{"formula": "PbSiCS", "case": "free-standing 2D crystal", "xc": "r2SCAN meta-GGA", "remark": "doubtful", "electron affinity [eV]": 3.7}
{"formula": "gallium(II) telluride", "case": "free-standing 2D crystal, uniaxial strain of +4% in the sheet plane, transverse to the shortest primitive vector, no Poisson relaxation", "xc": "DFT (PBEsol)", "electron affinity [eV]": 3.7}